First-principles data

| Crystal | Space group | Method | σ_abs/V for a small spherical nanoparticle in water at λ = 400–700 nm [μm²/μm³] | σ_abs/V for a small spherical nanoparticle in water at λ = 700–1350 nm [μm²/μm³] |
|---|---|---|---|---|
| rhombohedral Y2PdTe | No. 166 | r²SCAN+rVV10 | 15 | 12 |
| La2MgSi3 | Fmmm | r²SCAN | 16 | 6.7 |
| trigonal V6CrFe2 | No. 164 | r²SCAN | 10 | 3.7 |
| BaPd4In6 | I-42m | r²SCAN | 16 | 4.6 |
| orthorhombic HfRhPdCu | No. 47 | r²SCAN | 6.8 | 1.8 |
| hexagonal HfZrBiAs | No. 186 | r²SCAN | 11 | 6.1 |
| orthorhombic TaNi2P | No. 62 | r²SCAN | 11 | 4.1 |
| Cr2Te3 | P-31c | r²SCAN | 14 | 7.1 |
| rhombohedral CoNi2IrAl4 | No. 166 | r²SCAN | 20 | 6.7 |
| tetragonal FeCo3Ir4 | No. 139 | r²SCAN | 8.0 | 2.3 |
| monoclinic Ba4Au3 | No. 12 | r²SCAN | 55 | 7.2 |
| orthorhombic LaCu3 | No. 62 | r²SCAN | 18 | 4.5 |
| tetragonal TaVRu | No. 107 | r²SCAN | 8.3 | 4.4 |
| tetragonal Ir4Zn2GaGe | No. 123 | r²SCAN | 14 | 6.9 |
| Cu4SnGe | Cmcm | r²SCAN | 17 | 2.4 |
| orthorhombic Pd5PtZn6 | No. 71 | r²SCAN | 27 | 4.3 |
| ScAuGa2 | Cmcm | r²SCAN | 11 | 4.2 |
| orthorhombic Rh3SbTe | No. 26 | r²SCAN | 15 | 4.5 |
| tetragonal MnFeZn6 | No. 123 | r²SCAN | 18 | 6.9 |
| monoclinic La2YZrAs4 | No. 10 | r²SCAN+rVV10 | 12 | 4.9 |
| tetragonal La2CoGaBi | No. 123 | r²SCAN+rVV10 | 12 | 4.3 |
| rhombohedral Ti2Au3Zn3 | No. 160 | r²SCAN | 13 | 6.3 |
| CaRhIrGa2 | I-4m2 | r²SCAN | 19 | 4.1 |
| Ca2RuIrSi2 | P-4m2 | r²SCAN | 20 | 4.7 |
| tetragonal CaTiVIr2 | No. 119 | r²SCAN | 14 | 6.7 |
| orthorhombic Hf3CuN | No. 63 | r²SCAN | 19 | 5.6 |
| tetragonal TbZn12 | No. 139 | r²SCAN | 8.0 | 3.9 |
| orthorhombic palladium diarsenide | No. 58 | r²SCAN | 10 | 3.6 |
| CaAlAs | Pnma | r²SCAN | 8.6 | 4.8 |
| La2Cu7Zn2Al | P2/m | r²SCAN | 25 | 3.4 |
| La2Sc2Sb2P | I4/mmm | r²SCAN+rVV10 | 13 | 10 |
| cubic DyHg | No. 221 | r²SCAN | 16 | 7.3 |